DFT results

When a (010) slab of Cl3FK2V (space group Immm) (9.8 Å film) is calculated with HSE12s (remark: not the ground state), the max. atomic spin moment m_s is 2.447 Bohr magnetons.

When Mo incorporated on the Sn sublattice (MoSn) (3-fold site) in tritin tetroxide (Sn3O4) (space group P2_1/c) (1 in 12) is calculated with r²SCAN+rVV10, the a-axis length is 7.760 Å, the cell length b is 4.729 Å, the lattice constant c is 5.816 Å, the average bond length at the dopant site (3 nearest neighbors) is 1.975 Å and the relative change in mean atomic volume is -5.738 %.

We ran HSE on CrMo2N4W (space group P-6m2) and found that its DOS within ~0.2 eV of E_F is 0.380 states/eV per atom.

When the (100) surface of MgLaZnIn2 (space group I-4m2) (9.0 Å film) is calculated with HSE, the calculated band gap is 0.00 eV.

We ran r²SCAN+D3(BJ) on Lu incorporated on the Te sublattice (LuTe) in β-gallium telluride (25% Lu) and found that its a-axis length is 3.972 Å, its lattice constant c is 16.55 Å, its average bond length at the dopant site (3 nearest neighbors) is 2.952 Å and its relative change in mean atomic volume is -7.295 %.

We ran HSE on a neutral N monovacancy (VN) (4-fold site) in AlAs4In5N2 (space group P3m1) (36-atom cell, from the pure elements) (remark: doubtful: it includes the strain energy of another functional's geometry) and found that its formation enthalpy is -0.38 eV.

When the neutral H interstitial (H_i) in K3NaSn2Zn2 (space group Pm) (32-atom cell) is calculated with HSE (remark: doubtful: the k-mesh, or the interpolation on it, may be too coarse), the calculated largest gap near E_F is 0.298 eV and the net spin magnetization integrated over the cell is 1 Bohr magnetons.

We ran LDA on L12 GeNi3 and found that its DOS within ~0.4 eV of E_F is 0.701 states/eV per atom.

When TaAu4 (space group C2/m) is calculated with GGA-PBEsol, the a-axis length is 9.000 Å, the cell length b is 4.176 Å and the lattice constant c is 6.357 Å.

When LuIrSn (space group P-62m) is calculated with HSE12, the DOS within ~0.2 eV of E_F is 0.414 states/eV per atom.

We ran PET-OMat-S (machine-learned potential) on Mg2STe (space group I-42d) and found that its C44 is 22.95 GPa, its polycrystalline Poisson's ratio ν (Hill average) is 0.341, its polycrystalline longitudinal sound velocity is 4.640 km/s, its transverse wave speed c_T in a polycrystalline solid is 2.280 km/s and its Debye temperature from elastic constants is 250.5 K.

We ran DD-r²SCANH on Y incorporated on the La sublattice (YLa) in H2ILa (space group P-3m1) (25% Y) and found that its calculated largest gap near E_F is 3.180 eV and its calculated HOMO-LUMO gap is 3.180 eV.

When a neutral Zn monovacancy (VZn) (site 2 of 4) in IrMg3Zn8 (space group Cm) (36-atom cell) is calculated with r²SCAN, the DOS within ~0.4 eV of E_F is 0.200 states/eV per atom.

When Au8LaPt4 (space group I4/mmm) is calculated with MN15-L, the DOS within ~0.4 eV of E_F is 0.368 states/eV per atom.

When a (100) slab of Ir2La2P3Pt2 (space group I-4m2) (4.1 Å film) is calculated with HISS, the work function φ is 4.23 eV.

When a (11-20) slab of Al5As2Sb3 (space group R3m) (8.4 Å film) is calculated with PET-OMAD-S (machine-learned potential), the γ_surf is 0.60 J/m2.

When a neutral Ni-on-Co antisite defect (NiCo) (next to 7 Co, 1 Mo, 1 Ni and 3 Ta) in Co8MoNiTa2 (space group P3m1) (36-atom cell) is calculated with HSE03, the max. atomic spin moment m_s is 1.991 Bohr magnetons.

We ran r²SCAN on La3NiPd2Sn3 (space group P-62m) and found that its formation enthalpy is -0.89 eV atom⁻¹.

When Bi incorporated on the Sn sublattice (BiSn) in Ru2SnU2 (space group P4/mbm) (1 in 6) is calculated with HSE (remark: doubtful: it includes the strain energy of another functional's geometry), the substitution energy is 0.70 eV.

When AgAl5Se8 (space group P-42m) is calculated with AK13, the electron effective mass m* is 0.37 m_0.

We ran HSE on LaInZnTe3 (space group P21/m) and found that its electron effective mass m* is 0.23 m_0.

We ran HSE on C5Ca4FeMnNi (space group Cm) (remark: doubtful) and found that its V/N is 16.9 A^3/atom.

When a neutral vanadium-on-Nb antisite defect in NbO5V (space group C2) (28-atom cell, from the pure elements) is calculated with vdW-DF2, the formation enthalpy is 1.96 eV.

We ran GGA-PBEsol on Pd incorporated on the vanadium sublattice (Pd_V) in indium vanadate (InVO4) (space group Cmcm) (1 in 6) and found that its net spin magnetization integrated over the cell is 1 Bohr magnetons and its max. atomic spin moment m_s is 0.320 Bohr magnetons.

We ran rVV10 on the (100) surface of CsAlTe2 (space group I4/mcm) (13.4 Å film) and found that its ionization potential (IP) is 5.23 eV.

We ran OFR2 on Nb substituting for Zr (4-fold site) in Zr5Ni4Al (space group P4/m) (1 in 15) (remark: doubtful: it includes the strain energy of another functional's geometry) and found that its substitution energy is 0.67 eV.

When AlAuHfNi (space group P-3m1) is calculated with MACE-MPA-0 (machine-learned potential), the formation enthalpy is -0.59 eV atom⁻¹.

We ran r²SCAN+SOC on Pb incorporated on the Cu sublattice (PbCu) (6-fold site) in BaCu4P2 (space group R-3m) (1 in 16) and found that its DOS within ~0.4 eV of E_F is 0.219 states/eV per atom.

We ran GGA-PBEsol on RaSnF6 (space group R-3) (remark: without LO-TO splitting) and found that its top zone-centre optical mode is 553 cm-1.

When CMo2Ta (space group P6_3/mmc) is calculated with r²SCAN, the a-axis length is 3.018 Å, the lattice constant c is 14.26 Å, the crystal density is 11.37 g cm⁻³, the mean nearest-neighbour distance is 2.317 Å and the separation of the closest pair of atoms is 2.107 Å.

When a neutral I monovacancy (VI) (2-fold site) in a sheet of yttrium iodide (YI3) (32-atom cell) is calculated with GGA-PBEsol, the EA is 3.85 eV.

We ran HSE on Al2PAs (space group Pmn21) and found that its a-axis length is 3.932 Å, its cell length b is 13.62 Å, its lattice constant c is 6.458 Å, its crystal density is 3.069 g cm⁻³, its mean nearest-neighbour distance is 2.390 Å and its separation of the closest pair of atoms is 2.369 Å.